[DFT-HSE06] ReCs2FBr5 in I4mm, neutral V_Br (site 1 of 2), 36 atoms per supercell (remark: not the ground state): computed gap between filled and empty levels = 1.514 eV, net spin moment of the cell = 13 μB, largest spin moment on one atom = 3.378 μB
[HSEsol] Ga2Ca2Sr in I4/mmm: computed band gap = 0.00 eV
[DFT-PBEsol] VAgSrTe3 (010) surface in P21/m, 8.4 Å thick layer: ionization energy = 4.17 eV
[HSEsol+SOC] Cu2HfSc3 (110) surface in P4/mmm, 9.0 Å thick layer (remark: doubtful: it includes the strain energy of another functional's geometry): surface energy = 1.45 J/m2
[rVV10] OsOF3 in Cmcm (remark: doubtful): density of states within about 0.2 eV of the Fermi level = 0.154 states/eV per atom
[DFT-PBEsol] Ni5SbGe2S8 in I-4m2, long dopant–dopant distance (remark: doubtful): interaction energy of the pair (negative for attraction) = -0.124 eV
[HSE12s] AlCu4 (0001) surface in P-3m1, 20.3 Å thick layer: density of states within about 0.2 eV of the Fermi level = 0.235 states/eV per atom
[optB88-vdW] ZnRh2Sr3 in R-3c, neutral V_Zn, 24 atoms per supercell: density of states within about 0.4 eV of the Fermi level = 0.601 states/eV per atom
[TASK] KClF6 in R-3: hole mass (harmonic mean over directions) = 5.051 m_e
[DFT-r2SCAN] SnGaBa2As (010) surface in P21/m, 9.2 Å thick layer: mean distance to the nearest neighbour = 2.776 Å, distance between the film's outermost nuclei = 7.119 Å, shortest distance between two atoms = 2.361 Å
[rev-vdW-DF2] Al6Ni3Co2Ru in I4mm, neutral Co_Ni (site 3 of 3), pure-element reservoirs, 24-atom supercell (remark: doubtful: it includes the strain energy of another functional's geometry): formation energy = 0.07 eV
[DFT-HSE06] AuPt3 in R-3m, neutral C_i, 36 atoms per supercell: density of states within about 0.4 eV of the Fermi level = 0.761 states/eV per atom
[DFT-r2SCAN] ordered Mg0.5Zn0.5Ga2O4 in C2/m: lattice constant a = 10.12 Å, lattice constant b = 5.918 Å, lattice constant c = 5.808 Å
[DFT-PBEsol] ordered BeHg0.5Zn0.5Se0.5Te1.5 in Pmm2: formation energy = -0.33 eV/atom
[optB88-vdW] InZnAgSe3 (010) surface in Cm, 6.2 Å thick layer: ionization energy = 5.69 eV
[HISS] MgCa2PAs (110) surface in Cmc21, 12.2 Å thick layer: computed smallest direct gap = 1.609 eV
[r2SCAN-L] D019 WIr3 in P63/mmc, (10-11) surface, 16.1 Å film: computed band gap = 0.00 eV
[DFT-HSE06] Co4LaCaP4 in P4/mmm, neutral La_Co, pure-element reservoirs, 40-atom supercell (remark: doubtful: it includes the strain energy of another functional's geometry): formation energy = 2.57 eV
[DFT-HSE06] ordered GaAs0.625Sb0.375 in P-4, S_As (site 2 of 4), substituted fraction x = 1/10: computed widest gap near the Fermi level = 0.713 eV, computed gap between filled and empty levels = 0.000 eV
[r2SCAN+SOC] La2Pd4As3P in P-4m2, Ag substituting for Pd (site 1 of 3), 1 in 16: density of states within about 0.4 eV of the Fermi level = 0.349 states/eV per atom
[DFT-PBEsol] Cu2BaTe2 (010) surface in Pnma, 4.4 Å thick layer: computed band gap = 1.14 eV
[r2SCAN+D4] Cu3Ag2 (10-11) surface in R-3m, 4.7 Å thick layer: density of states within about 0.2 eV of the Fermi level = 0.266 states/eV per atom
[r2SCAN+SOC] Zn5Au2Ca in Immm: density of states within about 0.2 eV of the Fermi level = 0.362 states/eV per atom
[DFT-HSE06] RuVBaO6 in P312 (remark: not the ground state): lattice constant a = 5.091 Å, lattice constant c = 5.721 Å, density = 4.984 g/cm³, mean distance to the nearest neighbour = 1.962 Å, shortest distance between two atoms = 1.864 Å